Calculated properties

Within DFT (r2SCAN), U4Pt11Ga20 (C2/m) is found to have a U spin moment magnitude (with SOC) of 2.19 μB. Within r2SCAN+rVV10, NH<sub>4</sub>In(C<sub>2</sub>O<sub>4</sub>)<sub>2</sub>·2H<sub>2</sub>O (P6<sub>2</sub>22, No. 180) is found to have an average volume of nitrogen atoms by Bader partitioning of 15.7 Å³, an average volume of hydrogen atoms by Bader partitioning of 2.3 Å³, an average volume of indium atoms by Bader partitioning of 11.1 Å³, an average volume of carbon atoms by Bader partitioning of 5.2 Å³ and an average volume of oxygen atoms by Bader partitioning of 16.4 Å³.